When Na2S3 (phase not stated) is measured, the formation enthalpy is -103.4 kcal/mol (298 K).
Task: estimate the r2SCAN result for Na2S3 (Cmc21).
Answer: formation energy per atom -0.8 eV atom⁻¹

Task: estimate the r2SCAN result for Sr2InPO6 (P4/mmm).
Answer: formation energy per atom -2.4 eV atom⁻¹

Task: estimate the LDA result for In6GaBN8 (P-42m) (remark: doubtful: it includes the strain energy of another functional's geometry).
Answer: formation energy per atom -0.5 eV atom⁻¹

Task: estimate the LDA result for W2MoGeSi5 (Cm) (remark: doubtful: it includes the strain energy of another functional's geometry).
Answer: formation energy per atom -0.4 eV atom⁻¹

When AlCu (C2/m) is measured, the formation enthalpy is -9.5 kcal/mol (298 K).
Task: estimate the PBE+D3 result for eta2-AlCu (started as P-1) (remark: doubtful: it includes the strain energy of another functional's geometry).
Answer: formation energy per atom -0.2 eV atom⁻¹

Task: estimate the PBEsol result for Al4As3Sb (Cm).
Answer: formation energy per atom -0.3 eV atom⁻¹

Task: estimate the revTPSS result for IrCu (R-3m) (remark: doubtful: it includes the strain energy of another functional's geometry).
Answer: formation energy per atom 0.1 eV atom⁻¹

Q: What does r2SCAN give for ordered CdS0.6Se0.2Te0.2 (Imm2)?
A: The formation energy per atom is -0.7 eV atom⁻¹.

Q: What does LDA give for Hf2Zr3NbN6 (P3m1) (remark: doubtful: it includes the strain energy of another functional's geometry)?
A: The formation energy per atom is -2.0 eV atom⁻¹.

Task: estimate the PBE result for Ta2NbMo2C5 (I4/mmm).
Answer: formation energy per atom -0.3 eV atom⁻¹

Q: What does PBEsol give for MnCoSn2 (P6/mmm)?
A: The formation energy per atom is -0.1 eV atom⁻¹.

Q: What does LDA give for SbB2N3 (P-6m2) (remark: doubtful: it includes the strain energy of another functional's geometry)?
A: The formation energy per atom is -0.1 eV atom⁻¹.